DFT results

| Crystal | Symmetry | Functional | Remark | Energy of mixing from SnSiO4 and SnGeO4 in the P2 structure [meV/atom] |
|---|---|---|---|---|
| Sn3Si2GeO12 | P2, #3 | MACE-MPA-0 (machine-learned potential) | doubtful: the cell and its end members may not have kept one structure | -3.708 |